{"formula": "Ti2SiGe", "sg": "Pmmm", "case": "+1.5% shear strain between [010] and [001]", "xc": "PET-MAD-S 1.6 (machine-learned potential)", "strain energy per atom [meV atom⁻¹]": 0.082, "shear stress component [GPa]": 0.067}
{"formula": "InB4N5", "sg": "R3m", "xc": "DFT-PBE", "remark": "doubtful", "density of states within about 0.2 eV of the Fermi energy [states/eV per atom]": 0.159}